Calculated properties

compound  symmetry  case  method  μe in the photovoltaic cell [cm2/V·s]  hole mobility μp in the solar cell [cm2/V·s]
PtAsP  #198  light: sun, lifetime: 1, gap: HSE06, bands: semilocal  AMSET (on r2SCAN's bands)  1934.1  1484.0